Computed values

| compound | space group | case | functional | remark | ²⁹Si isotropic hyperfine coupling constant [MHz] | anisotropic part b of the silicon-29 hyperfine interaction (where A∥ = a + 2b) [MHz] |
|---|---|---|---|---|---|---|
| silicon | - | selenium-vacancy pair (Se_Si–v_Si), charge +1, spin 1/2, about Cs symmetry, nucleus: Si with 4 Si at 2.36 Å, 3.81 Å from the atom with the most spin | DD-PBE0 on HSE06 geometries | the isotropic part lacks core polarization | -22.7 | -4.73 |
| 4H-silicon carbide | P6₃mc | boron-fluorine pair (B_C–F_C), 4H polytype, charge +1, spin 1/2, on the quasi-cubic site of C and the quasi-cubic site of C, about C1 symmetry, nucleus: Si with 2 C at 1.83 to 1.84 Å and 1 B at 1.87 Å, 3.42 Å from the atom with the most spin | PBEsol on HSE06 geometries | this charge is never the stable one; the isotropic part lacks core polarization | -32.4 | -16.8 |